## tetragonal BaTiO3 [P4mm], Ir on Ti's site
HSE06 results
remark: the perfect host is probably unstable at 0 K; spin-orbit coupling matters here, and is left out; less sure for a partly filled d or f shell; the host's gap is unsure
E(+1/+2) - E_VBM: 1.28 eV
E_CBM - E(+1/+2): 2.07 eV

## A-type lanthanum sesquioxide, lanthanum-site germanium (GeLa), net magnetization 0 μB (q = +1), 1 μB (q = 0)
HISS results
remark: one charge is never the lowest (negative U); such values missed their lab check
E(q = +1, Req of q = 0) − E(q = +1, Req of q = +1): 2.16 eV
Huang–Rhys factor for lattice relaxation after the charge-state change 0 → +1, evaluated in charge state +1: 61
effective phonon energy at charge +1, +1/0 configuration coordinate: 33 meV
effective phonon energy at charge 0, +1/0 configuration coordinate: 32 meV